crystal & symmetry & system & method & remark & result \\
\hline
V$_{2}$O$_{5}$ & Pbam, orthorhombic & shear strain of +3% between the [010] and [001] directions & r²SCAN & doubtful & harmonic mean of the directional hole effective masses 2.317 mₑ \\
hexagonal MoTe$_{2}$ & - & biaxial ε$_{∥}$ = -0.75%, (11$\bar{2}$0) plane & r²SCAN+rVV10 & - & harmonic mean of the directional hole effective masses 1.345 mₑ; energy relative to the unstrained structure 0.834 meV atom⁻¹; mean in-plane stress σ$_{∥}$ (positive = tensile) -0.702 GPa \\
Ti$_{2}$BaO$_{5}$ & Pnma, orthorhombic & biaxial ε$_{∥}$ = +1.5%, (100) plane & r²SCAN & - & harmonic mean of the directional hole effective masses 3.089 mₑ; energy relative to the unstrained structure 3.621 meV atom⁻¹; mean in-plane stress σ$_{∥}$ (positive = tensile) 2.995 GPa \\
PbAg2GeS3Se & P21 & - & GGA-PBEsol & - & harmonic mean of the directional hole effective masses 0.355 mₑ \\